Simulation summary

| Crystal | Space group | Case | Theory | Remark | Calculated energy gap [eV] |
|---|---|---|---|---|---|
| Cs2YBiS4 | P2/m | - | mBJ | - | 2.59 |
| Ba3BiO | Pm-3m | under biaxial strain of +2% in the (111) plane | SCAN | - | 0.00 |
| Cd2ZnS2Te | P3m1 | -1.5% strain applied along the [1-100] axis | r²SCAN+rVV10 | - | 0.00 |
| MgScAl6 | P4/mmm | under biaxial strain of +0.5% in the (001) plane | HSE06 hybrid DFT | - | 0.00 |
| C3H9ClSi | P21/m | under biaxial strain of +3% in the (100) plane | rVV10 | - | 5.54 |
| SrBi4O6Br2 | I4/mmm | - | HSE06+D3(BJ) | doubtful | 0.62 |
| La4PdPtN4 | Cmmm | - | DFT (PBEsol) | - | 0.00 |
| CsTl2TaSe4 | I-42m | - | optB88-vdW | - | 2.43 |
| Mo5Fe3Ni2 | Cm | P = 10 GPa | DFT (PBEsol) | - | 0.00 |
| C6H8N2O2 | P21/c | +2% biaxial strain in the (010) plane | SOGGA | - | 2.31 |
| ZrTaReMoS8 | Pmm2 | - | r²SCAN+D3(BJ) | - | 0.00 |
| AuCuIn2Bi4 | P3m1 | under biaxial strain of +0.5% in the (0001) plane | DFT-LDA | - | 0.00 |
| TiMo2Si3Ge3 | C2 | -1.2% uniaxial strain along [010] | DFT-LDA | - | 0.00 |
| rock-salt neptunium arsenide | - | - | PBEsol+SOC | - | 0.00 |
| Sr2HfZrP4 | Cmmm | ordered, space group P2/m, 62% unlike pairs | r2SCAN meta-GGA | - | 0.00 |
| Sc3Ni4Zn2 | C2/m | - | vdW-DF | - | 0.00 |